Relaxed structures from a DFT study of the reaction I* + H* → HI(g) (recombinative desorption) at two neighbouring top atoms (Ge-I and Ge-H) on otherwise H-covered Ge(111)

They can include metastable forms and reference structures, such as a clean host or a free molecule. Learned potentials proposed many of the starting structures, and made any amorphous part.

A slab (Ge72H17I), relaxed in r2SCAN+rVV10 with the first 27 atoms held:
90
Lattice="12.0007 0 0 -6.0004 10.3929 0 0 0 27.5" pbc="T T F"
H 0 0 6
H 4 0 6
H 8.001 0 6
H -2 3.464 6
H 2 3.464 6
H 6 3.464 6
H -4 6.929 6
H 0 6.929 6
H 4 6.929 6
Ge 0 0 7.54
Ge 4 0 7.54
Ge 8.001 0 7.54
Ge -2 3.464 7.54
Ge 2 3.464 7.54
Ge 6 3.464 7.54
Ge -4 6.929 7.54
Ge 0 6.929 7.54
Ge 4 6.929 7.54
Ge 0 2.309 8.357
Ge 4 2.309 8.357
Ge 8.001 2.309 8.357
Ge -2 5.774 8.357
Ge 2 5.774 8.357
Ge 6 5.774 8.357
Ge -4 9.238 8.357
Ge 0 9.238 8.357
Ge 4 9.238 8.357
Ge 0.002 2.308 10.794
Ge 4.003 2.308 10.795
Ge 8.003 2.308 10.795
Ge -1.998 5.772 10.795
Ge 2.003 5.772 10.795
Ge 6.003 5.772 10.795
Ge -3.998 9.237 10.792
Ge 0.002 9.237 10.794
Ge 4.003 9.237 10.794
Ge 2.004 1.151 11.609
Ge 6.005 1.153 11.613
Ge 10.004 1.153 11.614
Ge 0.004 4.616 11.611
Ge 4.005 4.617 11.612
Ge 8.005 4.616 11.613
Ge -1.997 8.082 11.609
Ge 2.004 8.081 11.611
Ge 6.005 8.082 11.609
Ge 2.006 1.146 14.054
Ge 6.007 1.151 14.06
Ge 10.007 1.151 14.06
Ge 0.005 4.614 14.057
Ge 4.008 4.614 14.058
Ge 8.007 4.615 14.06
Ge -1.999 8.082 14.054
Ge 2.006 8.081 14.058
Ge 6.011 8.082 14.054
Ge -1.992 3.459 14.88
Ge 2.008 3.456 14.868
Ge 6.009 3.459 14.88
Ge -3.993 6.923 14.878
Ge 0.004 6.926 14.868
Ge 4.011 6.926 14.868
Ge -5.993 10.388 14.878
Ge -1.992 10.389 14.878
Ge 2.008 10.388 14.88
Ge 2.01 3.433 17.312
Ge -1.99 3.459 17.322
Ge 6.01 3.459 17.322
Ge -3.991 6.924 17.319
Ge -0.013 6.936 17.312
Ge 4.032 6.935 17.312
Ge -5.991 10.387 17.32
Ge -1.991 10.387 17.319
Ge 2.01 10.387 17.322
Ge 2.011 5.767 18.026
Ge 0.006 2.301 18.112
Ge 4.016 2.301 18.111
Ge 8.012 2.303 18.105
Ge -1.994 5.765 18.11
Ge 6.016 5.764 18.111
Ge -3.99 9.232 18.103
Ge 0.01 9.237 18.111
Ge 4.011 9.236 18.111
H 8.014 2.302 19.646
H -1.99 5.771 19.649
H -3.987 9.231 19.645
H 0.016 2.297 19.651
H 4.011 2.296 19.65
H 6.017 5.771 19.65
H 0.006 9.23 19.65
H 4.02 9.229 19.65
I 2.016 5.764 20.594
